Simulation summary

We ran HISS on near-interface oxygen vacancy in a-HfO₂/a-In₂O₃ (site in the amorphous In₂O₃ film, 3.7 Å off interface 1, CN = 3 (In)) (remark: one site in one model; the glass itself may hold the carrier; a lower structure may be missing; the same calculation in HSE06 missed its lab check) and found that its +2/0 CTL referenced to the VBM of amorphous In₂O₃ is 2.65 eV.